Crystal  System  Method  Remark  Result
Mg at the (11-24)[1-100] symmetric tilt grain boundary in hcp Ru  substituting for Ru 1.8 Å from the boundary plane, one solute atom per 0.65 nm²  r²SCAN  this method missed its lab check  segregation energy from a substitutional site in bulk Ru (negative if bound) -0.53 eV
phosphorus at the coincidence-lattice interface between Ru(0001) and the N-terminated (0001) face of WC-type TaN  Γ = 1/1.01 atoms/nm², 16:13 interface supercell, twisted by 13.9°, TaN lattice strained 2.2% and 2.2%  GGA-PBEsol  not checked against measurements; an idealized interface, with no sites tried inside the TaN  segregation energy from a substitutional site in bulk Ru (negative if bound) (most stable site) -0.78 eV
S segregated to the coincidence interface between Ru(0001) and TiN(001)  on the most open Ru position, 1 solute per 1.01 nm², 16:11 surface-cell ratio, 4.3° in-plane rotation, TiN under 3.1% and -0.2% strain  r²SCAN  not checked against measurements; an idealized interface, with no sites tried inside the TiN  segregation energy from a substitutional site in bulk Ru (negative if bound) -0.69 eV
interfacial Ni at coincident Ru(0001)/3C-SiC(111) (Si-terminated)  on the most open Ru position, 1 solute per 0.76 nm², 4:3 surface-cell ratio, 30° in-plane rotation, SiC under 1.4% and 1.4% strain  r²SCAN  not checked against measurements; an idealized interface, with no sites tried inside the SiC  segregation energy from a substitutional site in bulk Ru (negative if bound) -0.19 eV
indium at the coincidence-lattice interface between Ru(0001) and the O-terminated (0001) face of α-quartz SiO2  solute in place of Ru, 0.1 Å away from the interface plane, areal density one solute per 0.82 nm², 13:4 cell matching, rotation angle 13.9°, SiO2 in-plane strains of -0.9% and -0.9%  r²SCAN  not checked against measurements; an idealized interface, with no sites tried inside the SiO2  segregation energy from a substitutional site in bulk Ru (negative if bound) -1.43 eV